harmonic transition-state theory on r²SCAN+rVV10//rev-vdW-DF2 run on TiBr2* + H* -> TiBr* + HBr* step on the Al-terminated Al3Ti(110) slab (remark: the same calculation in rev-vdW-DF2 missed its lab check on barriers) finished: log10 of the forward reaction rate per site in s⁻¹ at unit coverages and 200 °C = -9.6, log10 of the forward reaction rate per site in s⁻¹ at unit coverages and 300 °C = -5.5, log10 of the forward reaction rate per site in s⁻¹ at unit coverages and 400 °C = -2.7